First-principles data

Calculations on Ag substituting for Au (7-fold site) in YScAu2Ge2 in P3m1 (1 in 8) with hybrid DFT (HSE06) (remark: doubtful: it includes the strain energy of another functional's geometry) yield a substitution energy of 0.8 eV.
Calculations on a neutral V-on-Te antisite (site 2 of 4) in WMo2VTe8 in Pmm2 (24-atom cell, from the pure elements) with DFT (r2SCAN) (remark: doubtful: it includes the strain energy of another functional's geometry) yield a formation energy of 3.0 eV.
Calculations on a neutral Se vacancy defect (Vac_{Se}) (site 4 of 5) in monoclinic W3NbS3Se5 in Pm (24-atom cell, μi = μi(pure element)) with hybrid DFT (HSE06) (remark: doubtful: it includes the strain energy of another functional's geometry) yield a formation energy of 2.8 eV.
With r2SCAN+rVV10, we obtain for a (11-20)-oriented surface of rhombohedral SnIn2SrO6 in R-3 (11.1 Å thin film) a surface energy of 1.3 J/m².
Calculations on a Sb-for-Ge substitution (Sb_{Ge}) in orthorhombic MgPt7Ge2Bi2 in Fmmm (1-in-4 replacement) with hybrid DFT (HSE06) yield a substitution energy of -0.2 eV.
With DFT (r2SCAN), we obtain for In substituting for Pd in NbPd2 in Immm (1 in 18) a density of states within about 0.4 eV of the Fermi level of 0.572 states/eV per atom.
Calculations on a (100)-oriented surface of tetragonal Ga2Zr2Hf in P4/mbm (10.8 Å thin film) with v2-sregTM yield a work function of 3.8 eV.
With hybrid DFT (HSE06), we obtain for a thin film exposing the (100) face of InZnZr2 (t_film ≈ 11 Å, surface ∥ parent {110}_tet, Sn replacing the outermost In) a computed band gap of 0.0 eV.
Calculations on monoclinic BiBa2SbO6 in C2/m with HISS yield a computed smallest direct gap of 4.588 eV.
Calculations on a Ge-for-As substitution (Ge_{As}) in a sheet of MnAsS4 (1-in-6 replacement) with hybrid DFT (HSE06) yield a work function of 5.7 eV.
With HSE06+D3, we obtain for a 2D sheet of monoclinic ordered ZrS1.75Se0.25 in Cm (thickness of 2 layers) an ionization energy of 6.9 eV.
With PET-OMat-S (machine-learned potential), we obtain for cubic Co4Mn3Ti in Im-3m a transverse speed of sound in a polycrystal of 3.502 km/s and an elastic Debye temperature of 506.4 K.
Calculations on the (110) surface of ScTiO in P4/nmm (6.6 Å film) with DFT (r2SCAN) yield a work function of 3.2 eV.
Calculations on LaPdGa in P-62m with DFT-PBEsol yield a density of states within about 0.2 eV of the Fermi level of 0.656 states/eV per atom, a shear modulus (Hill average) of 33.98 GPa, a Young's modulus (Hill average) of 90.44 GPa, an elastic constant C11 of 117.5 GPa, an elastic constant C12 of 58.80 GPa and an elastic constant C13 of 77.89 GPa.
Calculations on a Zr-for-Y substitution (Zr_{Y}) (next to 3 As and 3 Te) in rhombohedral Y8As3Te4Se in R-3m (1-in-16 replacement) with DFT (r2SCAN) yield a density of states within about 0.4 eV of the Fermi level of 0.387 states/eV per atom.
Calculations on an Ag-for-Si substitution (Ag_{Si}) in FeB-type TiSi in Pnma (1-in-16 replacement) with vdW-DF yield a density of states within about 0.4 eV of the Fermi level of 0.525 states/eV per atom.